Calculated properties

LAK run on Mg2GaAlIn2O8 (#8) (remark: doubtful: it includes the strain energy of another functional's geometry) finished: mixing enthalpy with respect to R3m Mg2GaAl3O8 and R3m Mg2GaIn3O8 = 47.17 meV per atom